Computed values

compound	case	theory	remark	result
amorphous Al2O3 with 7.2 OH per nm², carrying the product of O-H* + MoO2Br2 → O-MoO2Br* + HBr	reaction MoO2Br* + H2 → MoHOBr(OH)*, 1.11 nm² cell	r2SCAN+rVV10	one patch of a glass that a learned potential made; the slab has a lower form	H–O separation at the saddle point for the bond that forms 1.25 Å; Mo–H separation at the saddle point for the bond that forms 1.90 Å; transition-state distance of the cleaved H-H bond 1.04 Å; lower bound on ν_imag of the transition state 1516 1/cm
OH-terminated amorphous HfO2 (6.7 OH nm⁻²)	reaction C6H15OSi* + H2O → C6H16OSi + OH* at a full inhibitor layer of butyl(dimethylamino)dimethylsilane (bound by SiMe2(nBu)(NMe2) + H* → SiC6H15* + C2H7N; 2.5 per nm²), 1.19 nm² surface unit cell	r2SCAN+rVV10	crowded by its periodic images; one patch of a glass that a learned potential made	H–O separation at the saddle point for the bond that forms 1.09 Å; O–Hf separation at the saddle point for the bond that forms 2.27 Å; d_TS(O–H) of the bond cleaved in the reaction 1.37 Å; d_TS(O–Hf) of the bond cleaved in the reaction 2.20 Å; lower bound on ν_imag of the transition state 234 1/cm; zero-point energy of the transition state less that of the separated reactants 0.02 eV
AlN(0001), with NH2 on three in four of the top Al atoms and NH3 on the rest, carrying the product of N-H* + MoOF4 → N-MoOF3* + HF	reaction MoOF3* + H2 → MoHF3(OH)*, 1.00 nm² cell	r2SCAN+rVV10	the polar slab has an unscreened field; the precursor's own reaction is doubtful; the reference surface relaxed to a lower form	H–O separation at the saddle point for the bond that forms 1.12 Å; Mo–H separation at the saddle point for the bond that forms 1.98 Å; transition-state distance of the cleaved H-H bond 1.21 Å; lower bound on ν_imag of the transition state 1193 1/cm
amorphous MoO3 with 4.1 OH per nm² (a model of molybdenum's native oxide), carrying the product of Mo(cht)(CO)3 → Mo(cht)(CO)2* + CO	reaction Mo(cht)(CO)2* + H2 → MoH(cht)(CO)2* + H* (with that H on an atom that held the fragment), 1.46 nm² surface unit cell	r2SCAN+rVV10	one patch of a glass that a learned potential made; the precursor's own reaction is doubtful; the reference surface relaxed to a lower form; the surface rearranged as it relaxed	H–O separation at the saddle point for the bond that forms 1.37 Å; Mo–H separation at the saddle point for the bond that forms 1.83 Å; transition-state distance of the cleaved H-H bond 0.94 Å; lower bound on ν_imag of the transition state 977 1/cm